Simulation summary

compound & symmetry & system & theory & ΔE (LDA) relative to the lower-lying structure reported for this attempt [meV/atom] \\
\hline
HfIrSn & P-62m, no. 189 & compare: structure & LDA against the same structure & -10 \\
BaNiSi & Pnma, no. 62 & compare: structure & LDA against the same structure & 8 \\